Simulation summary

When C on Si's site next to Pt on Si's site in diamond cubic Si [Fd-3m] (charge -1, spin 1/2, about Cs symmetry, nucleus: Si with 3 Si at 2.37 Å and 1 Pt at 2.40 Å, 2.4 Å from the atom with the most spin) is calculated with HSE06 (remark: rough, as it's sensitive to the k-mesh; the isotropic part lacks core polarization), the isotropic ²⁹Si hyperfine coupling a is -202 MHz and the axial ²⁹Si hyperfine coupling b (A∥ = a + 2b) is -19.2 MHz.